tetragonal Cu2 P1 S4(101) (I-42m), 13.8 Å film by r²SCAN → mean nearest-neighbour distance 2.105 angstrom, separation of the film's two opposite outermost atomic planes 12.80 angstrom, shortest interatomic distance d_min 2.010 angstrom
tetragonal C1 Cr2 La2 Si2(100) (I4/mmm), 4.0 Å film by r²SCAN → mean nearest-neighbour distance 2.339 angstrom, separation of the film's two opposite outermost atomic planes 2.759 angstrom, shortest interatomic distance d_min 2.024 angstrom
VSn2PtS8 (Cm), sheet, 1 layer by r2SCAN+D3(BJ) → mean nearest-neighbour distance 2.426 angstrom, vertical height h between the lowest and highest atoms 2.999 angstrom, lattice parameter a 3.551 angstrom, lattice parameter b 12.06 angstrom
trigonal Al1 Mo1 N2(11-20) (P3m1), 6.0 Å film by r²SCAN → mean nearest-neighbour distance 1.869 angstrom, separation of the film's two opposite outermost atomic planes 4.618 angstrom, shortest interatomic distance d_min 1.806 angstrom
rhombohedral C2 Mn3(0001) (R-3c), 4.4 Å film by r²SCAN → mean nearest-neighbour distance 1.875 angstrom, separation of the film's two opposite outermost atomic planes 3.792 angstrom, shortest interatomic distance d_min 1.850 angstrom
Mo1 V6, (100) film, about 9 Å thick ({332} on the underlying cubic axes), with Ti for the outermost V by PBEsol → mean nearest-neighbour distance 2.498 angstrom, vertical height h between the lowest and highest atoms 8.113 angstrom, separation between a replacement atom and the closest atom in the rest of the thin film 2.554 angstrom
CoCr2Se4 (C2/m), (110) surface, 6.8 Å film by r²SCAN → mean nearest-neighbour distance 2.416 angstrom, separation of the film's two opposite outermost atomic planes 5.909 angstrom, shortest interatomic distance d_min 2.397 angstrom
cubic Al12 Re1(001) (Im-3), 11.2 Å film by r²SCAN → mean nearest-neighbour distance 2.659 angstrom, separation of the film's two opposite outermost atomic planes 10.02 angstrom, shortest interatomic distance d_min 2.615 angstrom
As1 Mg1 P1 Si1, (010) film, about 8 Å thick ({110} on the underlying tetragonal axes), with Bi for the outermost As by PBEsol → mean nearest-neighbour distance 2.370 angstrom, vertical height h between the lowest and highest atoms 7.845 angstrom, separation between a replacement atom and the closest atom in the rest of the thin film 2.538 angstrom
monoclinic As1 P3 (Pm), sheet, 2 layers by r2SCAN+D3(BJ) → mean nearest-neighbour distance 2.273 angstrom, vertical height h between the lowest and highest atoms 6.145 angstrom, average interlayer distance d 4.809 angstrom
orthorhombic Co4 Fe1 Ir1(110) (Pmmm), 6.2 Å film by PBEsol (remark: not the ground state) → mean nearest-neighbour distance 2.450 angstrom, separation of the film's two opposite outermost atomic planes 4.144 angstrom, shortest interatomic distance d_min 2.404 angstrom
half-Heusler ZrPdGe(110) (F-43m), 10.8 Å film by r²SCAN → mean nearest-neighbour distance 2.595 angstrom, separation of the film's two opposite outermost atomic planes 8.614 angstrom, shortest interatomic distance d_min 2.548 angstrom